| Formula | Case | Functional | Remark | Result |
|---|---|---|---|---|
| bare TiN(100) | reaction [C4H11O3Si]* + Mo(CO)6 → [C4H11O3Si]Mo(CO)5* + CO at a full inhibitor layer of butyltrihydroxysilane (bound by Si(nBu)(OH)3 → SiC4H11O3* + ½ H2; 5.6 per nm²), less one molecule per cell,, 1.78 nm² cell, gas at 10 Pa | transition-state theory on rev-vdW-DF2//r²SCAN+rVV10 | not checked against measurements; a higher saddle may lie on the way; a structure isn't fully relaxed; from a constrained structure, not a true saddle; its electronic state is in doubt; the separated products may be too high; with estimated vibrations | log10 of the net rate per site in s⁻¹ at 150 °C, for this reaction in the absence of competing ones -34.0; log10 of the net rate per site in s⁻¹ at 250 °C, for this reaction in the absence of competing ones -27.8; log10 of the net rate per site in s⁻¹ at 350 °C, for this reaction in the absence of competing ones -23.7 |
| clean Cu(111) | reaction HfCl4 → HfCl3* + Cl* at a full inhibitor layer of benzoic acid (bound by PhCOOH → C7H5O2* + ½ H2; 5.4 per nm²), 1.48 nm² cell, gas at 10 Pa | transition-state theory on optB88-vdW//r²SCAN+rVV10 | not checked against measurements; an inhibitor lifts off the surface, over an unknown barrier; from a constrained structure, not a true saddle; includes a rearrangement of the surface; the inhibitors move aside, over an unknown barrier; the top may be a constrained point on the way into the layer; with estimated vibrations | log10 of the net rate per site in s⁻¹ at 150 °C, for this reaction in the absence of competing ones -18.0; log10 of the net rate per site in s⁻¹ at 250 °C, for this reaction in the absence of competing ones -14.3; log10 of the net rate per site in s⁻¹ at 350 °C, for this reaction in the absence of competing ones -12.1 |
| amorphous Al2O3 with 7.2 OH per nm², carrying the product of O-H* + MoO2Br2 → O-MoO2Br* + HBr | reaction MoO2Br* + H2 → MoHOBr(OH)*, 1.11 nm² cell, gas at 10 Pa | transition-state theory on ωB97M-V//r²SCAN+rVV10 | not checked against measurements; one patch of a glass that a learned potential made; the product can fall back, so it assumes a further step that takes 1 s; the slab has a lower form; with estimated vibrations | log10 of the net rate per site in s⁻¹ at 150 °C, for this reaction in the absence of competing ones -18.2; log10 of the net rate per site in s⁻¹ at 250 °C, for this reaction in the absence of competing ones -14.9; log10 of the net rate per site in s⁻¹ at 350 °C, for this reaction in the absence of competing ones -14.2; log10 of the net rate per site in s⁻¹ at 450 °C, for this reaction in the absence of competing ones -13.8 |
| amorphous HfO$_{2}$ with 6.7 OH per nm² after the reaction O-H* + Ru(EtCp)(dmpd) → O-Ru(EtCp)* + Hdmpd | reaction Ru(EtCp)* + H2 → RuH* + EtCpH, 1.19 nm² cell, gas at 10 Pa | transition-state theory on ωB97M-V//r²SCAN+rVV10 | not checked against measurements; from a constrained structure, not a true saddle; one patch of a glass that a learned potential made; the reference surface relaxed to a lower form; with estimated vibrations | log10 of the net rate per site in s⁻¹ at 150 °C, for this reaction in the absence of competing ones -29.0; log10 of the net rate per site in s⁻¹ at 250 °C, for this reaction in the absence of competing ones -21.9; log10 of the net rate per site in s⁻¹ at 350 °C, for this reaction in the absence of competing ones -17.2; log10 of the net rate per site in s⁻¹ at 450 °C, for this reaction in the absence of competing ones -13.8 |